{"compound": "ordered Sn1.5Ge1.5N4", "space_group": "Pm", "system": "+2.25% equibiaxial strain in (001)", "method": "DFT (PBEsol)", "E_strain [meV per atom]": 7.732, "average in-plane stress (σxx + σyy)/2 (tensile > 0) [GPa]": 4.087}
{"compound": "HfZr4NbN6", "space_group": "Cm", "system": "+3% equibiaxial strain in (001)", "method": "LAK", "calculated energy band gap [eV]": 0.00}